Computed values

| crystal | space group | method | remark | E_mix (ref. TiSiN₂O and ZrSiN₂O, both Cc) [meV per atom] |
|---|---|---|---|---|
| ZrTiSi₂N₄O₂ | #1 | MACE-MPA-0+D3(BJ) (machine-learned potential) | doubtful: the cell and its end members may not have kept one structure | 4.308 |